Calculated properties

triclinic iron(II) titanate (P-1, triclinic)
functional: derived from Berry phases for the Born charges (r2SCAN+U)
maximum principal-axis Born charge Z* for Ti: 5.84 e

Li2MnTi3O8 (P31c)
functional: derived from Berry phases for the Born charges (r2SCAN+U)
maximum principal-axis Born charge Z* for Ti: 7.25 e